First-principles data

Within r²SCAN, Co substituting for V in V [Im-3m] (12.5% Co) is found to have a density of states within about 0.4 eV of the Fermi level of 1.249 states/eV per atom.

Ti3Fe2In [P4/mmm, no. 123] was studied in r²SCAN, where its density of states within about 0.4 eV of the Fermi level equals 0.599 states/eV per atom.

Within HSE06, C15 YbFe2 is found to have a density of states within about 0.4 eV of the Fermi level of 0.833 states/eV per atom, a spin polarisation near the Fermi level of -76.06 % and a largest spin moment on one atom of 2.738 μB.

A neutral W antisite on the Al site (W_Al) in Nb2WAlC2 [P63mc, no. 186] (48-site supercell) was studied in r²SCAN, where its density of states within about 0.4 eV of the Fermi level equals 0.384 states/eV per atom.

BaMgAu2Al2 [P-3m1, no. 164] was studied in r²SCAN+SOC, where its density of states within about 0.4 eV of the Fermi level equals 0.393 states/eV per atom.

Sc15TaAg8Zn8 [I4mm, no. 107] was studied in HSE06, where its density of states within about 0.4 eV of the Fermi level equals 0.561 states/eV per atom.

Within HSEsol, MgTi2Pd9 [P4/mmm, no. 123] is found to have a density of states within about 0.4 eV of the Fermi level of 0.373 states/eV per atom.

Within LAK, Ta4AlC3 [P63/mmc, no. 194] is found to have a density of states within about 0.4 eV of the Fermi level of 0.320 states/eV per atom.

La2AgSi3 [Fmmm] was studied in HSE06, where its density of states within about 0.4 eV of the Fermi level equals 0.307 states/eV per atom.

A neutral W-site vacancy (V_W) in ZnWF6 [R-3, no. 148] (32-site supercell) was studied in GAM, where its density of states within about 0.4 eV of the Fermi level equals 0.627 states/eV per atom.

Pd2In [Pnma] was studied in r²SCAN+SOC, where its density of states within about 0.4 eV of the Fermi level equals 0.392 states/eV per atom.

A neutral Au antisite on the Cu site (Au_Cu) in Pd5Au2Cu [Pbam, no. 55] (32-site supercell) was studied in PBEsol, where its density of states within about 0.4 eV of the Fermi level equals 1.110 states/eV per atom.

Cu substituting for Fe (Cu_Fe) in Fe3CoSi4 [R3, no. 146] (1 out of 12) was studied in HSE12s, where its density of states within about 0.4 eV of the Fermi level equals 0.147 states/eV per atom, its spin polarisation near the Fermi level equals 23.22 %, its net spin moment of the cell equals 21 μB and its largest spin moment on one atom equals 2.180 μB.

Within HSE06, Co substituting for Rh (next to 8 Al and 6 Rh) in Rh4CuAl3 [Pmmm] (1 in 16) is found to have a density of states within about 0.4 eV of the Fermi level of 0.292 states/eV per atom.

Sc substituting for Ta in Ta2MoPd [P4/mmm] (1 in 16) was studied in HISS, where its density of states within about 0.4 eV of the Fermi level equals 0.585 states/eV per atom.

Within PBEsol, a neutral As-site vacancy (V_As) in Ga4NP2As [P3m1, no. 156] (32-site supercell) is found to have a density of states within about 0.4 eV of the Fermi level of 0.104 states/eV per atom.

A neutral Ga antisite on the Ir site (Ga_Ir) (site 3 of 3) in Ca2Ir4ZnGa3 [P-4m2, no. 115] (30-site supercell) was studied in LDA, where its density of states within about 0.4 eV of the Fermi level equals 0.446 states/eV per atom.

Within MS-B86bl, In substituting for Al (In_Al) in Fe4AlSi3 [P4/mmm, no. 123] (1 out of 4) is found to have a density of states within about 0.4 eV of the Fermi level of 0.385 states/eV per atom.

Neutral H in an interstitial position (H_i) in Ti2Ir9Ni [P4/mmm, no. 123] (48-site supercell) was studied in LDA, where its density of states within about 0.4 eV of the Fermi level equals 0.920 states/eV per atom.

Ni substituting for vanadium (Ni_V) in Zr2TiVN4 [R3m, no. 160] (1 out of 4) was studied in HSE06 (remark: doubtful: the cell isn't fully relaxed), where its density of states within about 0.4 eV of the Fermi level equals 0.274 states/eV per atom.

Ba2LaO3 [C2/m, no. 12] was studied in r²SCAN, where its density of states within about 0.4 eV of the Fermi level equals 0.268 states/eV per atom.

A neutral Te-site vacancy (v_Te) (site 1 of 4) in VPt3Te8 [P-3m1, no. 164] (36-site supercell) was studied in TASK, where its density of states within about 0.4 eV of the Fermi level equals 0.340 states/eV per atom, its spin polarisation near the Fermi level equals 39.57 %, its net spin moment of the cell equals 6.104 μB and its largest spin moment on one atom equals 2.514 μB.

Within GAM, a neutral Ru-site vacancy (V_Ru) (site 2 of 4) in Ru2Co3Ni [Pm, no. 6] (36-site supercell) is found to have a density of states within about 0.4 eV of the Fermi level of 1.223 states/eV per atom, a spin polarisation near the Fermi level of -33.04 %, a net spin moment of the cell of 41.14 μB and a largest spin moment on one atom of 1.910 μB.

Within HISS, La2InBi5 [Cmmm, no. 65] is found to have a density of states within about 0.4 eV of the Fermi level of 0.479 states/eV per atom.